First-principles data

| Compound | Space group | Functional | Result |
|---|---|---|---|
| gamma-Ge3N4 | Fd-3m | r²SCAN | highest phonon frequency 856 cm-1; mean phonon frequency 463 cm-1; Debye temperature of the mean phonon frequency 889 K; widest phonon gap 12 cm-1; zero point energy 86.2 meV/atom; isochoric specific heat at 298 K 0.422 J/(g K) |
| SnN2S2 | C2/m, no. 12 | r2SCAN+rVV10 | highest phonon frequency 2404 cm-1; mean phonon frequency 313 cm-1; Debye temperature of the mean phonon frequency 601 K; widest phonon gap 2037 cm-1; zero point energy 58.2 meV/atom; isochoric specific heat at 298 K 0.516 J/(g K) |
| CaLaO(BO3) | Pnma | r²SCAN | highest phonon frequency 1323 cm-1; highest longitudinal phonon frequency at gamma 1323 cm-1; mean phonon frequency 420 cm-1; Debye temperature of the mean phonon frequency 805 K; widest phonon gap 263 cm-1; zero point energy 78.1 meV/atom |
| CaP | P-62m, no. 189 | r²SCAN | highest phonon frequency 441 cm-1; mean phonon frequency 211 cm-1; Debye temperature of the mean phonon frequency 405 K; widest phonon gap 49 cm-1; zero point energy 39.2 meV/atom; isochoric specific heat at 298 K 0.639 J/(g K) |
| Na2GeO3 | Cmc21, no. 36 | r²SCAN | highest phonon frequency 868 cm-1; highest longitudinal phonon frequency at gamma 868 cm-1; mean phonon frequency 338 cm-1; Debye temperature of the mean phonon frequency 648 K; widest phonon gap 135 cm-1; zero point energy 62.8 meV/atom |
| LaPd5 | P6/mmm | r²SCAN | highest phonon frequency 276 cm-1; mean phonon frequency 123 cm-1; Debye temperature of the mean phonon frequency 235 K; widest phonon gap 0 cm-1; zero point energy 22.8 meV/atom; isochoric specific heat at 298 K 0.215 J/(g K) |
| Cs2ZnH4 | Pnma | r²SCAN | highest phonon frequency 1530 cm-1; mean phonon frequency 521 cm-1; Debye temperature of the mean phonon frequency 1000 K; widest phonon gap 668 cm-1; zero point energy 96.9 meV/atom; isochoric specific heat at 298 K 0.338 J/(g K) |
| GdNbO4 | P2/c, no. 13 | r²SCAN | highest phonon frequency 840 cm-1; highest longitudinal phonon frequency at gamma 819 cm-1; mean phonon frequency 357 cm-1; Debye temperature of the mean phonon frequency 685 K; widest phonon gap 0 cm-1; zero point energy 66.4 meV/atom |
| Fr3V2Br9 | P63/mmc, no. 194 | r2SCAN+U+rVV10 | highest phonon frequency 290 cm-1; highest longitudinal phonon frequency at gamma 290 cm-1; mean phonon frequency 106 cm-1; Debye temperature of the mean phonon frequency 203 K; widest phonon gap 61 cm-1; zero point energy 19.7 meV/atom |
| wurtz-stannite Ag2CdSnS4 | - | r2SCAN+rVV10 | highest phonon frequency 366 cm-1; highest longitudinal phonon frequency at gamma 366 cm-1; mean phonon frequency 171 cm-1; Debye temperature of the mean phonon frequency 328 K; widest phonon gap 56 cm-1; zero point energy 31.8 meV/atom |
| Cs2ReCl6 | Fm-3m | r2SCAN+rVV10 | highest phonon frequency 341 cm-1; mean phonon frequency 149 cm-1; Debye temperature of the mean phonon frequency 286 K; widest phonon gap 107 cm-1; zero point energy 27.7 meV/atom; isochoric specific heat at 298 K 0.319 J/(g K) |
| BaHfN2 | P4/nmm | r²SCAN | highest phonon frequency 753 cm-1; highest longitudinal phonon frequency at gamma 748 cm-1; mean phonon frequency 284 cm-1; Debye temperature of the mean phonon frequency 546 K; widest phonon gap 0 cm-1; zero point energy 52.9 meV/atom |